* the aqueous reaction HF + SiH2(OH)(PH2) → SiH2F(OH) + PH3, undissociated molecules at 1 mol/L in pure water, no explicit solvent: ωB97M-V/C-PCM//B3LYP-D4 (remark: checked against only a few measurements) Gibbs energy of reaction at 25 °C -125.1 kJ/mol
* the aqueous reaction CH3C(O)OOH + [Si(OH)3(BH3)]⁻ → CH3COOH + [Si(OH)3(OBH3)]⁻, undissociated molecules at 1 mol/L in pure water, no explicit solvent: LC-ωPBE-D3(BJ)/SMD//B3LYP-D4 (remark: checked against only a few measurements) Gibbs energy of reaction at 25 °C -482.0 kJ/mol
* the aqueous reaction HBr + InCl2(AsH2)(H2O) → AsH3 + InBrCl2(H2O), undissociated molecules at 1 mol/L in pure water, no explicit solvent: ωB97M-V/C-PCM//B3LYP-D4 (remark: checked against only a few measurements) Gibbs energy of reaction at 25 °C -43.4 kJ/mol
* the aqueous reaction H2O2 + GeH2(SiH3)2 → GeH2(OOH)(SiH3) + SiH4, undissociated molecules at 1 mol/L in pure water, no explicit solvent: ωB97M-V/SMD//B3LYP-D4 (remark: checked against only a few measurements) Gibbs energy of reaction at 25 °C 2.1 kJ/mol, electronic energy of reaction 8.7 kJ/mol